First-principles data

Formula  System  Functional  Outward displacement of the outermost Cr atoms relative to the slab centre [angstrom]
(111) cubic double perovskite NbCrSr2O6 surface  outermost layer a half layer of Cr, subsurface SrO3  r2SCAN+U  -0.34